With r²SCAN, we obtain for an In atom (with a share of the trapped electrons; neighbours O at 2.13, 2.20, 2.21, 2.25 and 2.33 Å; nearest metal In at 3.02 Å; 2.36 Å from the defect) at an O vacancy holding one H (charge -1; as H on metal; the missing O was bonded to 4 In; nearest metals In at 1.7 Å, In at 2.3 Å, In at 2.4 Å, In at 2.7 Å and In at 3.2 Å) in amorphous InGaO_x (In/Ga = 3/1) (remark: not checked against measurements; a learned potential made the glass; it may ionize in a larger cell; metals trap two of the electrons, and in HSE06 such forms are almost never as stable as charge +1; without the cell's charged background, about 0.2 eV higher per unit of positive charge; with the core hole its sign may differ) an initial-state In 1s binding-energy shift (relative to its element's mean in the defect-free film) of 0.23 eV and an initial-state In 1s binding-energy shift (relative to the same atom without the defect) of 0.05 eV.

Calculations on a PKA on the Si sublattice of SiC (space group P6₃mc, hexagonal) (polytype 4H, PKA site: one of the inequivalent sites, coordination: 4 C, cell: 192 atoms, 0 K, recoil angle: ~3° to [0001̄] and 68° to a bonded neighbor's direction, impact parameter: 0.2 Å to C at 3.1 Å along the recoil axis, recoil energy: 42.8 eV, one trajectory) with r²SCAN (remark: not checked against measurements) yield a potential energy over the perfect crystal's (at the trajectory's highest frame) of 30.74 eV.

Calculations on the reaction O-H* + SiH3(NiPr2) → O-SiH3* + HNiPr2 (first ligand exchange) on Si(111), with one OH on each top Si atom (cell area 1.15 nm²) with HSE06-D3(BJ)//r2SCAN+rVV10 with a CCSD(T) cluster correction (remark: r2SCAN+rVV10 missed its lab check on barriers) yield an activation barrier (from the adsorbed state) of 0.42 eV, a transition-state energy (relative to the separated reactants) of -0.15 eV, a reverse barrier (from the adsorbed products) of 1.02 eV and an overall barrier (largest rise from any state to a later one, desorption included) of 0.42 eV.

With RPBE on rescaled rev-vdW-DF2 geometries, we obtain for O* on Si/Ti-terminated Ti₅Si₃(0001) (O at 2.1 at./nm², strongest binding site) (remark: the same calculation in rev-vdW-DF2 missed its lab check on pure metals) an adsorption energy (O taken from gaseous H2O minus H2, negative if exothermic) of -2.70 eV.

With PBEsol ΔSCF on r2SCAN+rVV10 geometries, we obtain for a surface Co atom (bonded to 9 Co, and to O of the adsorbate; level with the adsorbate-free surface's top heavy atom; one of 3 alike) beside reacted SOCl2 (split into S (on Co), O (on Co) and 2 × Cl (on Co)) on bare Co(0001) (coverage 1.19 per nm²) (remark: its calibration, in a metal, may not carry over; other products may be lower; about the mean of a spin-split line) a core-level Co 2p3/2 binding energy (from the Fermi level, calibrated to one measured line) of 778.36 eV.

Calculations on a Ta atom (in Cl4Ta; bonded to 4 Cl, and to 3 Rh of the surface) of the adsorbed product of the step TaCl5 → TaCl4* + Cl* on clean (111) surface of rhodium (areal coverage of 1.01 per square nanometer) with PBEsol ΔSCF on r2SCAN+rVV10 geometries (remark: its lab check passed, but had no case like this; its calibration, in a metal, may not carry over; the product may have lower forms; less sure for a transition metal in a compound) yield a core-level Ta 4f7/2 binding energy (from the Fermi level, calibrated to one measured line) of 24.06 eV.

Calculations on the removal of one surface atom as AlF3(g) on AlN(0001) with 75% of the surface Al atoms terminated by OH and 25% by H₂O, after adsorption of 8.0 HF/nm² (1.00 nm² supercell) with HSE06//r2SCAN+rVV10 (remark: not checked against measurements; a rebuilt layer, which a real surface needn't reach; an upper bound; the polar slab has an unscreened field; the starting surface has a lower form) yield a removal energy (at the easiest site found, with any ligands taken from the surface) of 4.07 eV.

With PBEsol on HSE06 geometries, we obtain for Mn on Ga's site next to Sc on Ga's site in wurtzite GaN (space group P63mc) (charge 0, spin 2, about Cs symmetry, nucleus: Ga with 4 N at 1.92 to 1.95 Å, 3.22 Å from the atom with the most spin, mean of 2 alike) (remark: the isotropic part lacks core polarization) an isotropic ⁶⁹Ga hyperfine coupling a of 20.4 MHz and an axial ⁶⁹Ga hyperfine coupling b (A∥ = a + 2b) of 1.13 MHz.